DFT results

Formula & Space group & System & Theory & Calculated band gap [eV] \\
\hline
BaCu2Si(100) slab & Pmmn, orthorhombic & 8.3 Å thick film & GAM & 0.00 \\
ordered Mg0.8Zn0.2Ag(110) slab & P4/mmm, tetragonal & 4.6 Å thick film & HSE06 & 0.00 \\
Pt3AuZn4(110) slab & P4/mmm, tetragonal & 6.0 Å thick film & r²SCAN & 0.00 \\
Ba2PtSi(010) slab & Amm2, orthorhombic & 5.0 Å thick film & HSE06 & 0.00 \\
Ba2PdSe(11-20) slab & R-3m, rhombohedral & 6.8 Å thick film & r²SCAN & 0.60 \\
HfCuSi2 & P4/nmm & (100) surface, 7.3 Å film & r²SCAN & 0.00 \\
TiIr & - & (010) film, about 8 Å thick ({110} on the underlying tetragonal axes), with Ni for the outermost Ir & r²SCAN & 0.00 \\
BaCa7Pb16 & Pm & - & HSE06 & 0.00 \\
HfGeO4(100) slab & P4/nbm, tetragonal & 10.2 Å thick film & HSE06 & 5.36 \\
TaNbWMo & - & (110) film, about 9 Å thick, with Co for the outermost Mo & HSE06 & 0.00 \\
Mn2ZrGe2(100) slab & I4/mmm, tetragonal & 5.6 Å thick film & HSE06 & 0.00 \\
Ti4Nb3(110) slab & I4/mmm, tetragonal & 9.2 Å thick film & HISS & 0.00 \\
Ru2CuAl3 & P4/nmm & (100) surface, 6.3 Å film & LDA & 0.00 \\
In3Se2 & R-3m, rhombohedral & - & HSE06 & 0.00 \\
La2ZnRhO6(010) slab & P2_1/c, monoclinic & 5.7 Å thick film & PBEsol & 0.00 \\
Sr4Au2N(001) slab & I4/mmm, tetragonal & 15.7 Å thick film & PBEsol & 0.00 \\